Computed values

MoIrCu₄ (space group F-43m)
functional: HSE06
density of electronic states g(E) within roughly 0.2 eV on either side of the Fermi level: 0.544 states/eV per atom

Y₂TaNbSn₂ (space group P-4m2)
functional: r²SCAN+SOC
density of electronic states g(E) within roughly 0.2 eV on either side of the Fermi level: 0.965 states/eV per atom